[PBEsol+U] orthorhombic WTiO5 [Pmm2]: theoretical maximum gap around the Fermi energy = 0.247 eV, theoretical energy of the lowest unoccupied state relative to the highest occupied state = 0.247 eV
[r2SCAN-L] TiMoSiC3 [P3m1]: average DOS within approximately ±0.4 eV of the Fermi level = 0.248 states/eV per atom
[r2SCAN meta-GGA] Ru6IrAg [P4/mmm], Cu substituting for Ag, 1 in 4: average DOS within approximately ±0.4 eV of the Fermi level = 1.138 states/eV per atom
[WC] tetragonal Al2Cu4Y [I4/mmm], (101) surface, slab thickness = 4.0 Å (remark: doubtful: it includes the strain energy of another functional's geometry): specific surface energy = 1.66 J m-2
[MACE-MPA-0 (machine-learned potential)] orthorhombic Ag6Cu2Pd [Immm]: isotropic shear modulus μ (Hill approximation) = 31.06 GPa, Young's modulus (Voigt–Reuss–Hill average) = 84.26 GPa, max. Γ phonon freq. (computed cell) = 158.8 cm-1, PdCu8–PdAg8 mixing energy (I4/mmm endmembers as reference) = 63.14 meV per atom, Poisson's ratio (Hill) = 0.356, longitudinal sound speed in the polycrystalline material = 3.753 km/s
[HSE12+SOC] RbAlS2 [Ama2], (110) surface, 10.5 Å film: theoretical smallest valence-to-conduction band gap at the same k-point = 3.921 eV
[r2SCAN+rVV10] tetragonal NiZrGe [P4/nmm], (100) surface, slab thickness = 13.3 Å: E_vac − EF = 4.05 eV
[DFT (PBEsol)] tetragonal Sc2Y2Ge2N [I4/mmm], neutral Y on the Sc site (YSc), vs. pure elements, 35 atoms/cell: formation energy = 0.90 eV
[PET-OMat-S (machine-learned potential)] trigonal Al11Co [P-3m1], neutral Al on the Co site (AlCo), cobalt-rich, 48 atoms/cell: formation energy = 0.86 eV
[r2SCAN meta-GGA] rhombohedral RuLaBa2O6 [R-3], substitutional Y on the La site (YLa), 1-in-4 replacement (remark: not the ground state): length of lattice vector a = 6.037 angstrom, c lattice constant = 14.64 angstrom, ⟨dNN⟩ (dopant site, 6-fold coordination) = 2.263 angstrom, relative variation of the volume per atom = -1.792 %
[r2SCAN meta-GGA] tetragonal ordered Ba0.5Sr0.5O [P4/mmm]: cell volume per atom = 19.4 A^3/atom
[HSE06 hybrid DFT] KSnH [Ama2], (100) surface, 9.3 Å film: conduction band minimum below the vacuum level = 2.69 eV